When farringtonite-type Co3(PO4)2 (space group P21/c) (at 600 K) is calculated with r²SCAN+U, the cubic force at classical thermal amplitudes (% of harmonic) is 19, the four-phonon scattering as a percentage of all scattering of heat-carrying phonons is 20 and the percentage contribution of tunneling to thermal conductivity is 26.